Calculated properties

rutile (titanium dioxide), at 2.5 GPa / PBE / cell parameter a: 4.624 Å / cell parameter along the c axis: 2.961 Å / theoretical density: 4.189 g/cm³ / ⟨dNN⟩: 1.956 Å / minimum distance from O to its nearest neighbors: 1.956 Å / maximum first-shell bond length around oxygen: 1.991 Å [experiment: TiO2 (rutile, P42/mnm) at ambient pressure: a = 4.594, c = 2.958 Å (298 K), density 4.17 g/cm³]
24R-silicon carbide / LDA / cell parameter a: 3.067 Å / cell parameter along the c axis: 60.18 Å / theoretical density: 3.259 g/cm³ / ⟨dNN⟩: 1.878 Å / minimum distance from Si to its nearest neighbors: 1.877 Å / maximum first-shell bond length around silicon: 1.886 Å [experiment: a = 3.079, c = 67.996 Å (27R); SiC (alpha, P63mc): density 3.15 g/cm³ (single crystal, whisker, from specific gravity)]
Al2As2GaP (Cm), +3.6% uniaxial strain along [100] / PBE / cell parameter a: 13.74 Å / b: 3.987 Å / cell parameter along the c axis: 5.629 Å / theoretical density: 3.644 g/cm³ / ⟨dNN⟩: 2.437 Å / minimum distance from As to its nearest neighbors: 2.473 Å
BeSeTeZn (P3m1), -1.5% biaxial strain in the (0001) plane / PBE / cell parameter a: 3.962 Å / cell parameter along the c axis: 6.656 Å / theoretical density: 5.156 g/cm³ / ⟨dNN⟩: 2.346 Å / minimum distance from Be to its nearest neighbors: 2.240 Å / maximum first-shell bond length around beryllium: 2.441 Å